| compound | space group | functional | net magnetic moment μ [Bohr magnetons per atom] |
|---|---|---|---|
| MnMoB2 | Amm2 | r²SCAN | 0.00 |